Calculated properties

## amorphous In-Ga-Zn oxide (In:Ga:Zn = 2:1:3), Zn atom (bonded to 4 O; 2.58 Å from the defect) at interstitial H (charge -1; as a hydroxyl; nearest metals Zn at 2.5 Å, Zn at 2.6 Å, Zn at 2.6 Å, Ga at 2.7 Å and In at 2.7 Å)
LAK on r²SCAN geometries results
remark: such values missed their lab check; a learned potential made the glass; it may ionize in a larger cell; metals trap two of the electrons, and in HSE06 such forms are almost never as stable as charge +1
quadrupole coupling C_Q of ⁶⁷Zn: 26.7 MHz

## reactant complex of the gas-phase reaction Mo(MeCp)(CO)(NO) + Si(OH)(CH3)(OSiH3)2 → MoH(OSi(CH3)(OSiH3)2)(MeCp)(CO)(NO), singlet; second reactant: a molecular model of a silanol beside a methyl; surface modeled: a low-k organosilicate
ωB97X-D3(BJ) results
entropy at 298 K and 1 bar relative to the separated reactants: -225.0 J/(mol K)
Mo-Si distance (additional bond between the two reactants): 2.49 Å
Mo-Si Mayer bond order (additional bond between the two reactants): 0.76
Mo-H distance (additional bond between the two reactants): 1.72 Å
Mo-H Mayer bond order (additional bond between the two reactants): 0.61
total Hirshfeld charge on the first reactant's atoms: 0.19 e

## alpha-Al2O3 (space group R-3c), vacancy of O next to a vacancy of O, net spin 0 μB at charge 0 and 1 μB at charge -1
HSE results
mass-weighted displacement ΔQ between the charge states (0/-1): 2.44 amu^½ Å
largest displacement of an atom between the charge states (0/-1): 0.28 Å

## amorphous phase of In-Ga-Zn-O with 1:3:2 cation stoichiometry, O atom (bonded to 2 Ga and 1 Zn; 3.55 Å from the defect) at interstitial H (charge +1; as a hydroxyl; nearest metals Ga at 2.4 Å, Zn at 2.6 Å, Ga at 2.7 Å, Ga at 2.9 Å and Zn at 3.0 Å)
HSE06 on r²SCAN geometries results
remark: such values missed their lab check; a learned potential made the glass
quadrupole coupling C_Q of ¹⁷O: 5.83 MHz

## regular Ge-Ge bond near the GeO2/Ge(001) interface (model 2), 0.0 Å into the Ge from interface 1, total charge 0, reaction: Ge-Ge + H2O → Ge-OH + H-Ge
r²SCAN results
remark: one path at one site in one model; the bonds that change differ from those named; only H's modes are counted, with one too many at the saddle; not checked against measurements
zero-point correction to the forward barrier (with hydrogen): -0.143 eV
zero-point correction to the forward barrier (with deuterium): -0.101 eV
zero-point correction to the reverse barrier (with hydrogen): -0.036 eV
zero-point correction to the reverse barrier (with deuterium): -0.025 eV
zero-point correction to the reaction energy (with hydrogen): -0.107 eV
zero-point correction to the reaction energy (with deuterium): -0.076 eV

## gaseous WO2(CH3S)Cl
ωB97X-D3(BJ) results
dipole moment: 3.62 D

## (Mg, Ti) co-doped layered hexagonal GaN with 16.7% Mg and 16.7% Ti on the cation sites, layers held flat, wz (0001) in-plane lattice, ε∥ = -2%, 1 SQS, Ga32Mg8Ti8N48
r²SCAN+rVV10 results
mean Bader charge of Ga: 1.68 e
mean Bader charge of Mg: 1.70 e
mean Bader charge of Ti: 2.04 e
mean Bader charge of N: -1.74 e

## amorphous-phase In2O3, In atom (neighbours O at 2.10, 2.19, 2.20 and 2.39 Å; H at 1.75 Å; nearest metal In at 3.41 Å; 1.75 Å from the defect) at an O vacancy with one H 2.8 Å away (charge -1; as H on metal; the missing O was bonded to 4 In; the metals nearest to the vacant site are In at 1.8 Å, In at 2.1 Å, In at 2.1 Å, In at 2.6 Å and In at 3.7 Å)
r²SCAN ΔSCF results
remark: not checked against measurements; a learned potential made the glass; it may ionize in a larger cell; metals trap two of the electrons, and in HSE06 such forms are almost never as stable as charge +1; without the cell's charged background, about 0.2 eV higher per unit of positive charge
core-level In 3d binding-energy shift (relative to its element's mean in the defect-free film): -0.06 eV